Simulation summary

[PBE] (11-20) CuPt-ordered In0.5Al0.5P surface [R3m], 8.1-Å-thick slab: mean distance to the nearest neighbour = 2.405 Å, distance between the film's outermost nuclei = 6.821 Å, shortest distance between two atoms = 2.345 Å
[PBEsol] (0 0 1) CsBSe3 surface [P21/c], 5.9-Å-thick slab: electron affinity = 2.97 eV